First-principles data

r2SCAN predicts that the (100) surface plane of NiCu₄ intermetallic (C2/m, no. 12) (t_film = 3.6 Å) (remark: doubtful) has an electronic density of states near the Fermi level (within about 0.2 eV) of 0.603 states/eV per atom.
r2SCAN gives the (010) surface plane of PdNiGe₂ (palladium nickel germanide) (Pmc2₁, no. 26) (t_film = 12.0 Å) an electronic density of states near the Fermi level (within about 0.2 eV) of 0.455 states/eV per atom.
PBE predicts that the (010) surface of NbPt2 (Immm) (9.9 Å film) has an electronic density of states near the Fermi level (within about 0.2 eV) of 0.825 states/eV per atom.
PBEsol predicts that the (010) surface plane of TiNbO₄ (titanium niobium oxide) (Cmmm, no. 65) (t_film = 3.4 Å) has an electronic density of states near the Fermi level (within about 0.2 eV) of 0.555 states/eV per atom.
LDA predicts that a film, in (001) orientation, of NiCu intermetallic (~8 Å slab cut parallel to {311} of the cubic parent structure, with Ag occupying the outermost Cu sites) has an electronic density of states near the Fermi level (within about 0.2 eV) of 1.073 states/eV per atom, a degree of spin polarisation around E_F of -39.93 % and a largest single-site spin moment (m_max) of 0.281 Bohr magnetons.
LDA gives CdNiTiTe4 (R3m) an electronic density of states near the Fermi level (within about 0.2 eV) of 0.737 states/eV per atom.
PBEsol gives the (10-10) surface of CoAg (R-3m) (6.2 Å film) an electronic density of states near the Fermi level (within about 0.2 eV) of 1.143 states/eV per atom, a degree of spin polarisation around E_F of -73.95 % and a largest single-site spin moment (m_max) of 1.814 Bohr magnetons.
PBEsol predicts that LaNi₂Ge₂ (lanthanum nickel germanide) (I4/mmm, no. 139) has an electronic density of states near the Fermi level (within about 0.2 eV) of 0.783 states/eV per atom.